Calculated properties

Compound & Space group & System & Theory & Remark & Result \\
\hline
BN (boron nitride) & No. 216 & primary B recoil, E$_{PKA}$ = 27.1 eV, one run, T = 0 K, 184 atoms, CN = 4 (N), initial velocity ≈3° off [110] and 38° off the PKA→bonded neighbor vector, impact parameter b = 0.1 Å to B 2.5 Å ahead & r2SCAN molecular dynamics & - & kinetic energy of the primary knock-on atom at 2.05 fs 23.89 eV; kinetic energy of the primary knock-on atom at 3.08 fs 20.36 eV; kinetic energy of the primary knock-on atom at 4.72 fs 15.69 eV; kinetic energy of the primary knock-on atom at 7.25 fs 11.37 eV; kinetic energy of the primary knock-on atom at 10.2 fs 6.48 eV; kinetic energy of the primary knock-on atom at 15.08 fs 3.26 eV \\
bare (0001)-oriented β-Si$_{3}$N$_{4}$ surface & - & F atom (bonded to Si of the surface) of reacted BF3 (split into BF2 (on N and Si) and F (on Si)), surface concentration Γ = 0.67 nm⁻² & PBEsol ΔSCF on r2SCAN+rVV10 geometries & not checked against measurements; the surface is metastable, as it has a lower form; other products may be lower & ΔBE(F 1s) vs. F bonded to B in BF$_{3}$(g) -2.88 eV \\
rutile titanium dioxide & No. 136 & Ta substitutional on Ti, charge 0, spin 1/2, about C2v symmetry, nucleus: Ti with 6 O at 1.86 to 2.03 Å, 2.86 Å from the atom with the most spin, the lower in isotropic coupling's size of 2 such & r2SCAN on HSE06 geometries & not checked against measurements; the defect's images may have set the spin's place & ⁴⁷Ti quadrupolar coupling constant 22.3 MHz \\
monoclinic hafnium oxide & No. 14 & interstitial H paired with a Zr substitutional on Hf, spin-1/2 center with charge 0 and roughly C1 symmetry & PBEsol on HSE06 geometries & this charge is never the stable one & N↑ − N↓ summed over all H atoms 0.01 electrons; N↑ − N↓ summed over all Hf atoms 0.29 electrons; N↑ − N↓ summed over all O atoms 0.33 electrons; N↑ − N↓ summed over all Zr atoms 0.37 electrons \\
outward diffusion of F at the Mo/Si-terminated tetragonal MoSi$_{2}$(110) surface & - & F at 1.9 atoms/nm², initial state the most stable site 2.15–4.3 Å beneath the surface, final state the most stable surface site & rev-vdW-DF2 & not checked against measurements; metastable, as a structure with a displaced host atom lies over 1 eV lower; the saddle leads to a state with a displaced host atom; not the effective barrier, as the route passes a lower minimum that would trap the atom & transition-state energy relative to the initial state, excluding zero-point energy 0.01 eV \\
antiparallel-stacked heterobilayer of MgCl$_{2}$ atop GaS with the stacking sequence AbbA CbA & - & registry given bottom first, anions in caps, strained to a shared lattice constant a & optB86b-vdW & not checked against measurements & E$_{VBM}$ − E$_{vac}$ (top side) -6.253 eV; CBM vs. vacuum (top surface) -3.794 eV \\
a-InGaO (In:Ga = 2:1) & - & O atom (neighbours Ga at 1.89 Å (which has 4 O), In at 2.25 Å (6 O), In at 2.26 Å (6 O), In at 2.36 Å (6 O)), pristine, quenched model 8 & r2SCAN ΔSCF & not checked against measurements; a learned potential made the glass & XPS chemical shift ΔE$_{b}$ of the O 1s level relative to its mean in the defect-free film 0.02 eV \\
Ge dangling bond (backed by two Ge and one Si) with added F near the interface of SiO2 on relaxed Si0.25Ge0.75(001) & - & at a depth of 0.5 Å in the Si$_{0.25}$Ge$_{0.75}$ from interface 2 & HSE06 & one site in one model; the site was built around H, so may be tight; a lower structure may be missing; not checked against measurements & E$_{pass}$ (vs. F$_{2}$ molecules, E$_{F}$ at Si$_{0.25}$Ge$_{0.75}$ midgap, exothermic if negative) -3.62 eV; passivation reaction energy (negative if exothermic) from HF, releasing 1/2 H$_{2}$, Fermi level at mid-gap of Si$_{0.25}$Ge$_{0.75}$ -0.72 eV \\